We ran ωB97X-D3(BJ) on gaseous SiEt(OMe)3 (name: ethyltrimethoxysilane) and found that its Hirshfeld charge on the Si atom is 0.51 e, its Hirshfeld charge on the ethyl ligand is -0.07 e and its Hirshfeld charge on each methoxo ligand is -0.15 e. We ran rev-vdW-DF2//r2SCAN+rVV10 on the etch step (*Si)2(*SiF)Si• + HCl(g) → (*Si)2(*SiF)SiCl + H(g) (the dangling bond taking Cl from HCl) on Si(100)-(2×1), with one F on each dimer atom (1.18 nm² cell) (remark: not checked against measurements) and found that its adsorption energy before reaction (negative if bound) is -0.29 eV, its reaction energy (from the separated reactants to the separated products) is 0.51 eV, its reaction energy (from the separated reactants to the adsorbed products, before desorption) is 0.47 eV and its desorption energy of the gaseous product is 0.04 eV. We ran PBEsol + harmonic transition-state theory on rescaled r2SCAN geometries and vibrations on fluorine hopping between interstitial positions in Cu (copper) [Fm3̄m] (remark: not checked against measurements; most of the impurity would be trapped at vacancies, so a measured diffusivity would be lower) and found that its log10 of the diffusivity in m²/s (100 °C) is -9.6, its log10 of the diffusivity in m²/s (400 °C) is -8.4, its log10 of the diffusivity in m²/s (800 °C) is -7.8, its activation energy of diffusion (Arrhenius slope at 400 °C) is 0.21 eV and its log10 of the diffusion prefactor D0 in m²/s (400 °C) is -6.8. We ran transition-state theory with Eckart tunneling on PBE0-D3(BJ)//ωB97X-D3(BJ) on the gas-phase abstraction Ru(cymene)(chd) + H → Ru(cyclo[C(CH(CH2)(CH3))CHCHC(CH3)CHCH])(chd) + H2 (chd: 1,3-cyclohexadiene, cymene: p-cymene) (remark: not checked against measurements) and found that its log10 of the rate constant in cm³ molecule⁻¹ s⁻¹ (100 °C, high-pressure limit) is -14.5, its log10 of the rate constant in cm³ molecule⁻¹ s⁻¹ (200 °C, high-pressure limit) is -13.8, its log10 of the rate constant in cm³ molecule⁻¹ s⁻¹ (300 °C, high-pressure limit) is -13.3 and its log10 of the rate constant in cm³ molecule⁻¹ s⁻¹ (400 °C, high-pressure limit) is -12.8. We ran r²SCAN on nitrogen incorporated on the oxygen sublattice next to a vacant oxygen site in beta-gallium(III) oxide (charge -1, on the O site with 3 Ga at 1.84 to 1.94 Å and the O site with 4 Ga at 1.87 to 2.07 Å) (remark: such values missed their lab check) and found that its initial-state O 1s binding-energy shift from the perfect crystal (one atom 2.4 Å from the defect's centre) is -0.44 eV, its initial-state O 1s binding-energy shift from the perfect crystal (one atom 2.5 Å from the defect's centre, the lower in value of 2 sorts there) is -0.53 eV, its initial-state O 1s binding-energy shift from the perfect crystal (one atom 2.5 Å from the defect's centre, the higher in value of 2 sorts there) is -0.34 eV, its initial-state O 1s binding-energy shift from the perfect crystal (one atom 3.0 Å from the defect's centre) is -0.05 eV, its initial-state O 1s binding-energy shift from the perfect crystal (one atom 3.1 Å from the defect's centre) is -0.45 eV and its initial-state O 1s binding-energy shift from the perfect crystal (one atom 3.3 Å from the defect's centre) is -0.54 eV. When the elementary step C₂H₅* → CH₃CH* + H* on the Al-terminated (110) surface of γ-TiAl is calculated with rev-vdW-DF2, the C-H distance in the transition state (breaking bond) is 1.50 Å, the magnitude of the transition state's imaginary frequency (rigid slab) is 997 cm-1, the net Bader charge on the adsorbate in the transition state is -1.50 e and the zero-point correction to the forward barrier is -0.21 eV. When MoO2Cl2 adsorbed on a full inhibitor layer of 3-hexyne (bound by hexyne → C6H9* + ½ H2; 3.2 per nm²) on bare Ru(0001) (1.57 nm² cell, gas at 10 Pa) is calculated with transition-state theory on optB88-vdW//r2SCAN+rVV10 (remark: not checked against measurements; with estimated vibrations), the log10 of the equilibrium fractional coverage by the intact molecule, ignoring reactions (400 °C) is -8.0. When an In atom (bonded to 6 O; 3.92 Å from the defect) at an O vacancy (charge +2; the missing O was bonded to 3 In; nearest metals In at 1.9 Å, In at 2.3 Å, In at 2.3 Å, Ga at 3.0 Å and Ga at 3.5 Å) in melt-quenched amorphous InGaZnO₄ (quench rate 3 K/ps) is calculated with HSE06 on r2SCAN geometries (remark: such values missed their lab check, which had only other elements; a learned potential made the glass; the sign means little, as η is near 1), the quadrupole coupling C_Q of ¹¹⁵In is -211 MHz. When the reaction GeF₄(NH₃)(g) → GeF₄(g) + NH₃(g) is calculated with B2GP-PLYP-D3(BJ)//ωB97X-D3(BJ) (remark: not checked against measurements), the bond dissociation energy at 0 K is 0.70 eV. We ran r2SCAN+rVV10 on an isolated slab of 4 cation layers cleaved from bulk α-Al₂O₃ (corundum, R3̄c) along the (112̄0) plane (indexed on a 4.8 × 4.8 × 13.0 Å cell, bare) (remark: not checked against measurements; the k-mesh can miss a band edge) and found that its electron affinity (from the bulk band edge, mean of both faces) is 1.70 eV. We ran DD-r2SCAN on a vacant magnesium site next to an interstitial hydrogen atom in MgO (magnesia) (in its lowest form at each charge) (remark: not checked against measurements) and found that its transition level above valence band (0/-1) is 1.85 eV, its pressure coefficient of the transition level's height above the valence band (0/-1) is 2 meV/GPa and its pressure coefficient of the transition level's depth below the conduction band (0/-1) is 63 meV/GPa. When S-substitutional C in freestanding ML 1T-HfS₂ is calculated with HSE (remark: the same atoms are lower as another defect; not checked against measurements), the formation energy when neutral (from graphite and α-S) is 5.33 eV.